{"formula": "2D heterostructure HfSe₂/BiClTe", "xc": "r²SCAN+rVV10 with HSE06 band edges", "conduction band lineup (HfSe₂ measured from BiClTe) [eV]": -0.178}
{"formula": "2D heterostructure SnSe/BiTeI", "xc": "r²SCAN+rVV10 with HSE06 band edges", "remark": "unreliable, as it has next to no gap", "conduction band lineup (SnSe measured from BiTeI) [eV]": 2.087}
{"formula": "2D heterostructure HfS₂/BiTeCl", "xc": "r²SCAN+rVV10 with HSE06 band edges", "conduction band lineup (HfS₂ measured from BiTeCl) [eV]": 0.963}
{"formula": "2D heterostructure PbFI/Bi₂Te₂Se", "xc": "r²SCAN+rVV10 with HSE06 band edges", "conduction band lineup (PbFI measured from Bi₂Te₂Se) [eV]": 0.869}
{"formula": "2D heterostructure PbI₂/Bi₂Te₂Se", "xc": "r²SCAN+rVV10 with HSE06 band edges", "conduction band lineup (PbI₂ measured from Bi₂Te₂Se) [eV]": 0.746}
{"formula": "2D heterostructure GeI₂/BiITe", "xc": "r²SCAN+rVV10 with HSE06 band edges", "conduction band lineup (GeI₂ measured from BiITe) [eV]": 1.138}
{"formula": "GeBi2Te4 on SnSe2", "xc": "r²SCAN+rVV10 with HSE06 band edges", "conduction band lineup (GeBi₂Te₄ measured from SnSe₂) [eV]": 0.134}
{"formula": "Bi2Se3 on antimonene", "xc": "r²SCAN+rVV10 with HSE06 band edges", "remark": "unreliable, as it has next to no gap", "conduction band lineup (Bi₂Se₃ measured from antimonene) [eV]": -1.923}
{"formula": "PbI2 on BiClTe", "xc": "r²SCAN+rVV10 with HSE06 band edges", "conduction band lineup (PbI₂ measured from BiClTe) [eV]": 0.204}
{"formula": "PbI2 on WSi2N4", "xc": "r²SCAN+rVV10 with HSE06 band edges", "conduction band lineup (PbI₂ measured from WSi₂N₄) [eV]": -1.373}